orthorhombic GeS in Pnma, N$_\text{S}$ by the study of a defect (r2SCAN+rVV10, along one configuration coordinate) → width of the defect's emission band at half its height, at 300 K 0.26 eV, defect's Huang-Rhys factor 5.7
IrO$_3$ in R-3c by GGA-PBEsol → density 9.42 g/cm³, energy above competing phases 52 meV/atom, states at Fermi level 0.46 per eV per atom